Simulation summary

compound & symmetry & system & method & remark & result & observed \\
\hline
Ga6AlBN4As4 & #1 & +3% biaxial strain in the (001) plane & r2SCAN meta-GGA & - & strain energy 18.85 meV atom⁻¹; mean in-plane stress (negative in compression) 6.175 GPa & - \\
CsPdO6Br & #149 & - & r2SCAN meta-GGA & doubtful & harmonic average of the effective mass of holes over crystal directions 5.910 m0 & - \\
Ni2FeAl & #225 & - & DFT (PBEsol) & - & enthalpy of formation -0.31 eV per atom & - \\
VO2 & C2/m & on the lattice of MnO2 & HISS & - & magnetization M 0.33 μB per atom & - \\
chalcopyrite CuAlSe2 & - & - & M05 & - & theoretical minimum direct band gap 3.391 eV & band gap 2.7 eV (chalcopyrite, 298 K) \\
AgCS3 & R-3c & - & r2SCAN meta-GGA & - & density of states within about 0.2 eV of the Fermi energy 0.405 states/eV per atom & - \\
Hf5Mn4Cu & P4/mmm & -2.4% uniaxial strain along [110] & MACE-MPA-0 (machine-learned potential) & - & strain energy 5.120 meV atom⁻¹; uniaxial normal stress (compression negative) -4.196 GPa & - \\
Ni2SiO4 & #227 & +3% biaxial strain in the (001) plane & r2SCAN+rVV10 & - & magnetization M 0.57 μB per atom & - \\
CO2 & #60 & - & HSE06+D3 & doubtful & harmonic average of the effective mass of holes over crystal directions 3.505 m0 & - \\
C6H9BrN2Se2 & C2/c & - & HSE06+D3 & - & crystallographic density Dx 2.341 g/cm^3; nearest-neighbor distance averaged over all atoms 1.280 Å; lattice parameter a 21.69 Å; b 7.877 Å; c 11.54 Å; β (conventional cell) 93.10 deg & - \\
Ca2CuF8 & C2/m & - & DFT (PBEsol) & - & largest on-site spin moment 0.507 Bohr magnetons & - \\
Au2Sn3 & #194 & - & r2SCAN meta-GGA & - & density of states within about 0.2 eV of the Fermi energy 0.415 states/eV per atom & - \\
RbYIn2Br6 & #146 & -1.6% biaxial strain in the (10-10) plane & DFT (PBEsol) & - & volume per atom 37.7 Å3/atom & - \\
Cs2PdS2 & #71 & - & HSE06 hybrid DFT & - & theoretical minimum direct band gap 2.631 eV & - \\
PbB2F8 & #164 & - & r2SCAN+rVV10 & - & me* 0.84 m0 & - \\
LiTiPtGa & F-43m & on the lattice of LiZrPtGa & HSE06+BSE & - & median energy of optical transitions 2.622 eV & - \\